{"compound": "MnCo2Al5", "space_group": "I4/mmm", "method": "PBEsol+SOC", "computed electronic band gap [eV]": 0.00}
{"compound": "CsTl2TaSe4", "space_group": "I-42m", "method": "r2SCAN", "Debye temperature (elastic) [K]": 103.6}